Crystal, System, Functional, Eckart κ(T) for the highest transition state at T = 100 °C, Eckart κ(T) for the highest transition state at T = 200 °C, Eckart κ(T) for the highest transition state at T = 300 °C, Eckart κ(T) for the highest transition state at T = 400 °C
homogeneous gas-phase protolytic reaction between Hf(CH3O)2(NH2)2 and NH3 producing Hf(CH3O)(NH2)3 and CH3OH, -, ωB97M-V//ωB97X-D3(BJ), 1, 1, 1, 1
homogeneous gas-phase protolytic reaction between SiF2(NH2)2 and NH3 producing SiF(NH2)3 and HF, -, ωB97M-V//ωB97X-D3(BJ), 1, 1, 1, 1
homogeneous gas reaction Ti(CH3)Cl3 + NH2 → Ti(CH2)Cl3 + NH3 (abstraction route), -, ωB97M-V//ωB97X-D3(BJ), 7.9, 3.5, 2.4, 1.9
formation of Cu(C2H5)(acac) and Al(C2H5)2(acac) from Cu(acac)2 and Al(C2H5)3 by gas-phase ligand exchange, acac: acetylacetonate, ωB97M-V//ωB97X-D3(BJ), 1, 1, 1, 1